Calculated properties

## ilmenite-type ZnTiO3 in R-3
G0W0@r2SCAN results
theoretical difference between the direct and fundamental G0W0 band gaps without excitonic effects: 0.02 eV

## monoclinic VO(PO4) in C2
G0W0@r2SCAN results
theoretical difference between the direct and fundamental G0W0 band gaps without excitonic effects: 0.15 eV